Calculated properties

formula, space group, case, method, remark, result
rhombohedral Cr₃In₃Fe₂Hg₄O₁₆, "R3̄m, #166", -, r2SCAN+U, -, mean atomic volume 13 Å3/atom
tetragonal In₃AuPt₂Ti₃Li₂, "I4̄m2, #119", -, HSEsol, -, high-frequency dielectric constant 19.12; lowest zone-center optical phonon frequency 69 1/cm; wavenumber of the highest vibrational mode at the Brillouin zone center with TO–LO splitting 414 1/cm
tetragonal SnGaAgSiP₄, "I4̄, #82", -, r2SCAN, -, heat of formation -0.2 eV per atom
tetragonal SnGa₂Tc, "P4₂/mnm, #136", -, HSE06, -, theoretical VBM–CBM gap 0.6 eV
HgNiO2, R-3m, temperature: 300, r2SCAN+U, without scattering by spins, "phonon thermal conductivity κph in the direction where it is highest, from the Boltzmann equation with r2SCAN+U at 300 K 29.69 W m-1 K-1; average lattice thermal conductivity of the isotopically pure crystal at 300 K (BTE, r2SCAN+U) 21.94 W m-1 K-1; κL along a at 300 K (BTE, r2SCAN+U) 17.28 W m-1 K-1; b-axis κL at 300 K from the phonon BTE with r2SCAN+U 17.28 W m-1 K-1; r²SCAN+U Boltzmann transport lattice thermal conductivity κ_lat along [001] at 300 K 29.69 W m-1 K-1"
tetragonal Nb₉Bi₂O₇, "I4mm, #107", gap: HSE06, "r2SCAN, with independent particles", -, thickness giving an optical density (OD) of 3 at a wavelength of 193 nm 54 nm; index of refraction of the film at 193 nm 1.44; k_film(193 nm) 2.04
ScV2MoC3H, R3m, -, anisotropic Eliashberg theory in r2SCAN, -, "anisotropic Eliashberg Tc with the r2SCAN functional (incl. SOC correction, if any) 19.5 K"
cubic GaMg₃N, "Pm3̄m, #221", -, "a learned potential, on a structure that the potential relaxed and DFT didn't", -, "V_MLIP (MLIP-relaxed geometry, not DFT-relaxed) 15.52 Å3/atom; MLFF formation energy E_form of the MLFF-optimised structure without DFT re-optimisation -0.410 eV per atom; MLP-predicted formation energy with respect to competing phases for a structure relaxed by the MLP only, without DFT 109 meV atom⁻¹"
YGaN2, Pbca, -, r2SCAN, -, heat of formation -1.1 eV per atom
Sc3As2S, Immm, (103) surface, r2SCAN+rVV10, -, electron work function 3.5 eV
monoclinic TaSb₂ (tantalum diantimonide), "C2/m, #12", (101̄) face, r2SCAN, -, specific surface energy 0.9 J/m^2
Ag3In8Ga, C2, (131) surface, PBEsol, -, specific surface energy 0.7 J/m^2